We ran rev-vdW-DF2 on Ru(CH2CHCHCH2)(CO)3(g) + 4 NH3(g) → Ru(s) + 4 HCN(g) + 3 CO(g) + 7 H2(g) (remark: this method missed its lab check, putting depositions too far uphill) and found that its reaction energy without zero-point or thermal corrections is 10.84 eV, its reaction free energy at 200 °C with each gas at 1 bar is 3.31 eV, its reaction free energy at 300 °C with each gas at 1 bar is 2.10 eV and its reaction free energy at 400 °C with each gas at 1 bar is 0.88 eV.